A 2D slab of Al<sub>3</sub>Se<sub>2</sub>S was studied in DFT (LDA), where its calculated electronic band gap equals 1.9 eV.
Within DFT-PBE, Cu3Au-type PtCu<sub>3</sub> (remark: doubtful) is found to have a mean carrier speed at the Fermi energy of 5.230 10⁵ m/s.
MgCdZnO<sub>3</sub> (Cm, no. 8) (+1.5% shear strain between [010] and [001]) was studied in DFT-PBEsol (remark: without LO-TO splitting), where its top zone-centre optical mode equals 532 cm-1.
Within hybrid DFT (HSE06), InBP2 (P-4m2) (+3% biaxial strain in the (001) plane, other dimensions held) is found to have a calculated minimum direct band gap of 1.145 eV.